Calculated properties

MS2 predicts that GeSn (space group No. 51) (external pressure of 6 GPa) has a volume of 26.2 Å³ per atom.
DFT (PBE) predicts that Na2O2Pt (space group No. 71) (under biaxial strain of +1.2% in the (001) plane) has a longest distance from O to its first shell of neighbours of 2.075 Å and a strain normal to the (001) plane of -0.809 %.
DFT-LDA predicts that O8PVY2 (space group No. 119) ((001)-plane biaxial strain: -3%, cell clamped out of plane) has a calculated smallest direct gap of 2.938 eV.
revPBE predicts that Ni2OSe (space group No. 123) (remark: doubtful) has a net magnetic moment of 0.28 μB per atom.
GW (G0W0 from PBE) gives hexagonal diamond Si (space group P63/mmc) a calculated smallest direct gap of 1.652 eV. Measurements on Si (Fd-3m) find a smallest direct gap of 3.5 eV (single crystal, approximate).
HSE06@PBE gives a 2D slab of GaS (+0.8% in-plane uniaxial strain perpendicular to the shortest lattice vector) an ionization potential of 6.75 eV.
PET-OMAD-S (machine-learned potential) predicts that LuRe6Sn6 (space group No. 191) (under biaxial strain of +1.2% in the (0001) plane) has an energy relative to the unstrained cell of 6.126 meV/atom and a mean in-plane stress, positive in tension of 4.324 GPa.
DFT (PBEsol) gives GaN2Sc (space group No. 166) (under biaxial strain of +1% in the (10-10) plane) an energy relative to the unstrained cell of 2.700 meV/atom and a mean in-plane stress, positive in tension of 4.328 GPa.